When ordered Al$_{0.2}$Ga$_{0.8}$P$_{0.6}$As$_{0.4}$ in R3m, #160 is calculated with AM05, the formation energy per atom is -0.39 eV atom⁻¹.
When ordered W$_{0.5}$Mo$_{0.5}$O$_{3}$ in P42$_{1}$2, #90 is calculated with DFT-PBEsol (remark: doubtful: it includes the strain energy of another functional's geometry), the formation energy per atom is -2.10 eV atom⁻¹.
We ran RPBE on Ca$_{2}$TiSnO$_{6}$ in P4/mmm, #123 (remark: doubtful: it includes the strain energy of another functional's geometry) and found that its formation energy per atom is -2.37 eV atom⁻¹.
We ran DFT-PBEsol on Ba2BiPbO6 in C2/m and found that its formation energy per atom is -1.89 eV atom⁻¹.
We ran r²SCAN+D4 on ordered AlSe$_{0.75}$S$_{0.25}$ in P3m1, #156 and found that its formation energy per atom is -0.87 eV atom⁻¹.
We ran DFT-PBEsol on Nb$_{2}$S$_{5}$ in C2/m, #12 and found that its formation energy per atom is -0.64 eV atom⁻¹.
We ran PET-MAD-S 1.6 (machine-learned potential) on NbSe$_{2}$F in Amm2, #38 and found that its formation energy per atom is -1.25 eV atom⁻¹.
We ran LAK on Hf$_{5}$C$_{2}$N$_{3}$ in C2/m, #12 (remark: doubtful: it includes the strain energy of another functional's geometry) and found that its formation energy per atom is -1.60 eV atom⁻¹.
When W3Mo in R-3m is calculated with DFT-PBEsol, the formation energy per atom is 0.00 eV atom⁻¹.
We ran SevenNet-l3i5 (machine-learned potential) on ordered AlP$_{0.5}$As$_{0.5}$ in Ima2, #46 and found that its formation energy per atom is -0.57 eV atom⁻¹.
We ran DFT-PBEsol on Mg$_{14}$ZnSb in P$\bar{6}$m2, #187 and found that its formation energy per atom is -0.03 eV atom⁻¹.
When PrNi$_{12}$C$_{6}$ in R$\bar{3}$m, #166 is calculated with DFT-PBE, the formation energy per atom is 0.12 eV atom⁻¹.